crystal, space group, system, functional, result
Sr2Ca4TeSe5, #5, strained +3.38% in shear between [100] and [010], r2SCAN, "calculated direct gap E_g,dir 2.898 eV"
BeZn2STe2, #186, under biaxial strain of -3% in the (11-20) plane, HSE06, "calculated direct gap E_g,dir 1.392 eV; E_strained − E_unstrained 16.26 meV atom⁻¹; average in-plane stress (tensile positive) -3.663 GPa"
delafossite copper aluminum oxide, #166, +1% axial strain in the [0001] direction, HSE06, "calculated direct gap E_g,dir 4.011 eV"
La2Zr2O7 (lanthanum zirconate), #12, -, HSE06, "calculated direct gap E_g,dir 5.739 eV"